post-perovskite calcium metastannate by HSE06+BSE → real part of the complex refractive index at 589 nm with excitonic effects 2.044
AlLa [Pm-3m] by HISS → V/N 27.6 A^3/atom
1T-VSe2 [P-3m1], -2% uniaxial strain along [0001] by DFT-LDA (remark: doubtful) → total energy per atom referenced to zero strain 1.229 meV atom⁻¹, applied uniaxial stress (σ > 0 for tension) -0.933 GPa
rhombohedral B2 Fe1 O6 Sc1 [R-3] by HSE06 hybrid DFT (remark: not the ground state) → minimum optical phonon frequency ω<sub>min</sub> at the Γ point (imaginary modes negative) 209.4 cm⁻¹